{"formula": "B2 Np1 Rh1 Ru2", "sg": "Cmmm", "xc": "DFT (r2SCAN)", "interband ε2 (3 eV)": 19, "interband ε2 (5 eV)": 9.4}
{"formula": "Cs2 Mn1 Po2", "sg": "Ibam", "xc": "r2SCAN+rVV10", "mean Bader charge (Cs) [e]": 0.74, "mean Bader charge (Mn) [e]": 0.81, "mean Bader charge (Po) [e]": -1.15}
{"formula": "Fe1 Li1 O4 Si1", "sg": "Pc", "xc": "r2SCAN+U", "electron density of states mass [m_e]": 32, "effective density of conduction states at 300 K [per cm³]": 4.6e+21, "distance to the next conduction band of its spin [eV]": 0.00, "hole mass [m_e]": 9.9, "hole density of states mass [m_e]": 11, "effective density of valence states at 300 K [per cm³]": 9.2e+20}
{"formula": "Co1 Zn4", "sg": "I4/m", "xc": "DFT (r2SCAN)", "permittivity at 633 nm (ε1)": -0.69, "permittivity at 633 nm (ε2)": 31}